formula & space group & system & functional & remark & result \\
\hline
Fe & Im-3m & Cl trapped at a vacancy, ferromagnetic, Cl next to 14 Fe & PBEsol on rescaled RPBE geometries & not checked against measurements; the small cell strains the interstitial, raising its energy & vacancy trapping energy of interstitial chlorine neglecting zero-point energy (positive when trapping is favorable) 4.75 eV; vacancy trapping energy of interstitial chlorine (ZPE from RPBE, positive if trapping is favorable) 4.81 eV \\
Nb & Im$\bar{3}$m, #229 & Cl–vacancy complex, chlorine with 5 Nb in its first coordination shell & DFT-r2SCAN & not checked against measurements & vacancy trapping energy of interstitial chlorine neglecting zero-point energy (positive when trapping is favorable) 2.59 eV; binding energy E$_b$ between the vacancy and the Cl interstitial (zero-point vibrations included, positive if binding is favourable) 2.62 eV \\